Q: What does r2SCAN give for the (01-12) face of WTeO6 (space group R-3, No. 148) (terminated by half a plane of O, with 2 O and WTe beneath)?
A: The offset of occupied surface levels above the VB edge is 0.14 eV, the empty surface state depth below E_C is 0.56 eV and the direction-averaged surface stress (tensile positive) is 1.0 N/m.

Task: estimate the r2SCAN result for the (111) face of Cu3Ba2LiO6 (space group Fmmm, No. 69) (O-terminated, with LiCu2O3 beneath).
Answer: offset of occupied surface levels above the VB edge 0.25 eV and direction-averaged surface stress (tensile positive) 0.2 N/m